Calculated properties

Within r2SCAN meta-GGA, intermetallic Ta3W2Ni in P4/mmm, #123 is found to have a ρ_calc of 16.72 g/cc, a mean nearest-neighbour (NN) spacing of 2.738 Å, an a-axis length of 3.218 Å, a cell parameter along the c axis of 9.293 Å and a ⟨d⟩ from the Ni site to its 8 NNs of 2.711 Å.
Within r2SCAN meta-GGA, nickel indium antimonide (Ni9InSb2) in P-3m1, #164 is found to have a ρ_calc of 9.788 g/cc, a mean nearest-neighbour (NN) spacing of 2.590 Å, an a-axis length of 5.219 Å, a cell parameter along the c axis of 6.376 Å, a mean separation ⟨d⟩ between indium and its 12 closest neighbors of 2.615 Å and a mean separation ⟨d⟩ between antimony and its 12 closest neighbors of 2.604 Å.
FeGa in Pm-3m was studied in r2SCAN meta-GGA, where its ρ_calc equals 8.210 g/cc, its mean nearest-neighbour (NN) spacing equals 2.546 Å, its a-axis length equals 2.939 Å and its ⟨d⟩ from the Fe site to its 8 NNs equals 2.546 Å.
Within r2SCAN meta-GGA, titanium tungsten silicide (TiW5Si4) in P4/mmm, #123 is found to have a ρ_calc of 12.40 g/cc, a mean nearest-neighbour (NN) spacing of 2.644 Å, an a-axis length of 3.216 Å, a cell parameter along the c axis of 13.97 Å and an avg. 1NN shell distance (W site) of 2.821 Å.
Within r2SCAN meta-GGA, intermetallic RuCo3Al4 in P4/mmm, #123 is found to have a ρ_calc of 6.777 g/cc, a mean nearest-neighbour (NN) spacing of 2.474 Å, an a-axis length of 2.872 Å, a cell parameter along the c axis of 11.46 Å and a ⟨d⟩ from the Ru site to its 14 NNs of 2.687 Å.
intermetallic PdCuGa2 in P4/mmm, #123 was studied in r2SCAN meta-GGA, where its ρ_calc equals 9.199 g/cc, its mean nearest-neighbour (NN) spacing equals 2.642 Å, its a-axis length equals 4.078 Å, its cell parameter along the c axis equals 3.359 Å and its ⟨d⟩ from the Ga site to its 12 NNs equals 2.722 Å.
Experimentally, WSe2 (hexagonal, P63/mmc) has a density of 9.2 g/cm³ (298 K). Within rev-vdW-DF2, 3R-WSe2 is found to have a ρ_calc of 9.157 g/cc, a mean nearest-neighbour (NN) spacing of 2.544 Å, an a-axis length of 3.305 Å, a cell parameter along the c axis of 19.66 Å and a ⟨d⟩ from the Se site to its 3 NNs of 2.544 Å.
Within DFT (PBEsol), In2PbICl5 in P1, #1 is found to have a ρ_calc of 4.523 g/cc, a mean nearest-neighbour (NN) spacing of 2.656 Å, an a-axis length of 7.073 Å, a unit-cell parameter b of 7.208 Å, a cell parameter along the c axis of 7.249 Å and a mean I NN distance of 2.883 Å.
Pb4CdHgS4Se2 in P1, #1 was studied in r2SCAN meta-GGA, where its ρ_calc equals 7.251 g/cc, its mean nearest-neighbour (NN) spacing equals 2.660 Å, its a-axis length equals 6.162 Å, its unit-cell parameter b equals 6.189 Å, its cell parameter along the c axis equals 9.091 Å and its mean separation ⟨d⟩ between cadmium and its 4 closest neighbors equals 2.626 Å.
Within r2SCAN meta-GGA, intermetallic VNb in P4/nmm, #129 is found to have a ρ_calc of 7.626 g/cc, a mean nearest-neighbour (NN) spacing of 2.681 Å, an a-axis length of 3.143 Å, a cell parameter along the c axis of 6.342 Å and a ⟨d⟩ from the Nb site to its 14 NNs of 2.941 Å.
hafnium niobium nitride (Hf2Nb3N4) in P-3m1, #164 was studied in r2SCAN meta-GGA, where its ρ_calc equals 10.52 g/cc, its mean nearest-neighbour (NN) spacing equals 2.216 Å, its a-axis length equals 3.133 Å, its cell parameter along the c axis equals 12.84 Å and its avg. 1NN shell distance (Nb site) equals 2.239 Å.
ZnBe4Se2Te3 in I-4m2 was studied in r2SCAN meta-GGA, where its ρ_calc equals 4.959 g/cc, its mean nearest-neighbour (NN) spacing equals 2.373 Å, its a-axis length equals 3.928 Å, its cell parameter along the c axis equals 27.88 Å and its ⟨d⟩ from the Be site to its 4 NNs equals 2.370 Å.